PBEsol gives a (001) slab of Zintl phase sodium thallide (15.0 Å film) (remark: doubtful) a near-Fermi-level density of states (DOS, window half-width ≈ 0.2 eV) of 0.471 states/eV per atom. PBE predicts that CN4Nb3Ta2 (I4/mmm) (remark: doubtful: the k-mesh, or the interpolation on it, may be too coarse) has a near-Fermi-level density of states (DOS, window half-width ≈ 0.2 eV) of 0.412 states/eV per atom.